Calculated properties

Sc2SiS (Cmcm), neutral Sc vacancy (7-fold site), 32-atom cell | HSE06 | electronic density of states near the Fermi level (within about 0.4 eV): 0.370 states/eV per atom
LaFe2 (Fd-3m), neutral La vacancy, 24-atom cell | r2SCAN | electronic density of states near the Fermi level (within about 0.4 eV): 0.836 states/eV per atom | spin polarisation of the electronic states near the Fermi level: -52.91 % | maximum spin magnetic moment on a single atom: 2.802 μB
BaLaNi2As2 (P-3m1, no. 164), substitutional Sn on the As site, 1 out of 8 | r²SCAN+rVV10 | electronic density of states near the Fermi level (within about 0.4 eV): 0.674 states/eV per atom
D019 Ti3Sn (P6_3/mmc, no. 194), substitutional Mg on the Sn site, 1 out of 6 | optB88-vdW | electronic density of states near the Fermi level (within about 0.4 eV): 1.250 states/eV per atom
Mo2V2Se7Te (Cm), neutral H interstitial, 24-atom cell | rVV10 | electronic density of states near the Fermi level (within about 0.4 eV): 0.237 states/eV per atom | spin polarisation of the electronic states near the Fermi level: -13.79 % | net magnetic moment of the simulation cell (spin only): 2.723 μB | maximum spin magnetic moment on a single atom: 0.853 μB
cubic quadruple perovskite Mn7CdO12, neutral antisite Cd on the Mn sublattice (6-fold site), periodic cell with 40 atoms | r²SCAN+rVV10 | electronic density of states near the Fermi level (within about 0.4 eV): 0.115 states/eV per atom | spin polarisation of the electronic states near the Fermi level: 99.97 % | net magnetic moment of the simulation cell (spin only): 49 μB | maximum spin magnetic moment on a single atom: 3.476 μB
Ti3MoN2 (C2/m) | HSE06 | electronic density of states near the Fermi level (within about 0.4 eV): 0.374 states/eV per atom
HfFePdAl (I-4m2, no. 119) | PBEsol | electronic density of states near the Fermi level (within about 0.4 eV): 0.565 states/eV per atom | maximum spin magnetic moment on a single atom: 1.155 μB
Ca2La2InSnGe4 (P2/m) | HSE06 | electronic density of states near the Fermi level (within about 0.4 eV): 0.281 states/eV per atom
Ti2Sn (P6_3/mmc, no. 194), substitutional Ag on the Sn site, 1 out of 12 | LDA | electronic density of states near the Fermi level (within about 0.4 eV): 1.076 states/eV per atom
Hf3Zr4N7 (C2/m, no. 12), neutral interstitial C atom, periodic cell with 42 atoms | MGGAC | electronic density of states near the Fermi level (within about 0.4 eV): 0.287 states/eV per atom
Sc7TaPt2Pd4Zn2 (R3m, no. 160), distant pair | HISS | electronic density of states near the Fermi level (within about 0.4 eV): 0.481 states/eV per atom
MgTiCu4 (P4/mmm), neutral Ti-on-Mg antisite, 24-atom cell | r2SCAN | electronic density of states near the Fermi level (within about 0.4 eV): 0.480 states/eV per atom | spin polarisation of the electronic states near the Fermi level: 11.81 % | maximum spin magnetic moment on a single atom: 0.471 μB
TiMoAl6 (P4/mmm), neutral N interstitial, 32-atom cell | HSE06 | electronic density of states near the Fermi level (within about 0.4 eV): 0.169 states/eV per atom
NbRh2Cu (P4/mmm, no. 123), neutral missing Cu atom, periodic cell with 32 atoms | r2SCAN | electronic density of states near the Fermi level (within about 0.4 eV): 0.278 states/eV per atom
AuCu3 (Pmmm, no. 47), neutral missing Cu atom (next to 2 Au and 10 Cu), periodic cell with 32 atoms | r2SCAN | electronic density of states near the Fermi level (within about 0.4 eV): 0.285 states/eV per atom
HfZr3STe7 (P3m1, no. 156), substitutional Y on the Hf site, 1 out of 4 | HISS | electronic density of states near the Fermi level (within about 0.4 eV): 0.116 states/eV per atom
NbRh (Pmma, no. 51) | LDA | electronic density of states near the Fermi level (within about 0.4 eV): 0.901 states/eV per atom
η-carbide-type Ti3Cu3O, substitutional S on the O site, 1 out of 4 | HSE06 (remark: doubtful: the average over energy may be far from the value at the Fermi level itself, and can even change the other way) | electronic density of states near the Fermi level (within about 0.4 eV): 0.567 states/eV per atom
Ta2NbWS8 (Pmm2, no. 25) | HSE06+D3(BJ) | electronic density of states near the Fermi level (within about 0.4 eV): 0.389 states/eV per atom
La4YCu5 (P4/mmm) | vdW-DF-C09 | electronic density of states near the Fermi level (within about 0.4 eV): 1.003 states/eV per atom
SrPt2In2 (P2_1/m, no. 11), substitutional La on the Sr site, with 25% lanthanum | SOGGA11 | electronic density of states near the Fermi level (within about 0.4 eV): 0.486 states/eV per atom
RaCoTeO6 (P312, no. 149), neutral Ra self-interstitial, periodic cell with 27 atoms | mBEEF | electronic density of states near the Fermi level (within about 0.4 eV): 0.348 states/eV per atom | spin polarisation of the electronic states near the Fermi level: -46.12 % | net magnetic moment of the simulation cell (spin only): 1 μB | maximum spin magnetic moment on a single atom: 0.220 μB
Fe5CoNi4 (P4/mmm, no. 123) | MS-B86bl | electronic density of states near the Fermi level (within about 0.4 eV): 0.681 states/eV per atom | spin polarisation of the electronic states near the Fermi level: -46.52 % | maximum spin magnetic moment on a single atom: 2.733 μB